Computed values

CuAl6 (I4/mmm), -2.25% biaxial strain in the (001) plane
functional: PBEsol
electronic DOS in a window of about ±0.2 eV centered on the Fermi energy: 0.362 states/eV per atom
strain energy: 6.683 meV atom⁻¹
avg. in-plane stress (+ = tension): -3.560 GPa

C₁₈H₈N₄O₂ (C2/m), at 1 GPa
functional: rVV10
remark: doubtful
CBM effective mass: 1.26 m_0

C₁₆H₁₀HgN₄O₂ (P-1), at 2 GPa
functional: rVV10
m_h* (harmonic average over directions): 1.343 m_0

PbSnCd₂P₃As (P1)
functional: MACE-MPA-0 (machine-learned potential)
frequency of the lowest Γ-point optical mode (negative values denote imaginary frequencies): 42.23 cm^-1

Ba2Bi2O7 (C2/m), -2.4% biaxial strain in the (010) plane
functional: PBEsol
strain energy: 4.915 meV atom⁻¹
avg. in-plane stress (+ = tension): -1.448 GPa

Si2CO6 (C2), +0.5% biaxial strain in the (001) plane
functional: PBEsol
low-frequency dielectric constant: 6

ZrNbN (P4/nmm)
functional: r2SCAN
C33: 394.3 GPa
C44: 103.5 GPa
Poisson's ratio from the Hill-averaged bulk and shear moduli: 0.281
aggregate compressional wave velocity V_P: 6.799 km s⁻¹
aggregate shear-wave velocity V_S: 3.753 km s⁻¹
elastic-constant Debye temperature T_D: 511.1 K

Cu9Ni2Au (P4/mmm)
functional: r2SCAN-L
electronic DOS in a window of about ±0.4 eV centered on the Fermi energy: 0.524 states/eV per atom

Mn₃GeSn₂ (P6/mmm), spins ferromagnetic
functional: r2SCAN
electronic DOS in a window of about ±0.4 eV centered on the Fermi energy: 0.473 states/eV per atom
spin polarisation of the electronic states near the Fermi level: -20.00 %
max. atomic spin moment m_s: 2.822 Bohr magnetons

TiTaNbN3 (P3m1), at 6 GPa
functional: r2SCAN
theoretical energy band gap: 0.0 eV

K3In2Br5 (I4/mmm), -3.6% biaxial strain in the (100) plane
functional: r2SCAN
m_h* (harmonic average over directions): 0.456 m_0
strain energy: 9.328 meV atom⁻¹
avg. in-plane stress (+ = tension): -1.177 GPa

NiAgGe2 (P21/m)
functional: LDA
electronic DOS in a window of about ±0.2 eV centered on the Fermi energy: 0.370 states/eV per atom

SnCa₄Te₅ (I4/mmm)
functional: HSE06
theoretical minimum vertical band gap: 0.995 eV

Bi₂Ru (Pnnm)
functional: r2SCAN
electronic DOS in a window of about ±0.2 eV centered on the Fermi energy: 0.141 states/eV per atom
relative total energy (C2/m phase taken as zero): -45.21 meV atom⁻¹

Al₃Pt₄La₂Si (P-4m2)
functional: r2SCAN
density: 10.11 g/cm³
mean nearest-neighbour distance: 2.674 Å
lattice parameter along the a axis: 4.337 Å
c-axis length: 10.20 Å
mean distance between the Pt site and its first-shell neighbors: 2.520 Å

LaFeO3 (R-3c), spins up-down-up-down
functional: HSE06
theoretical energy band gap: 3.6 eV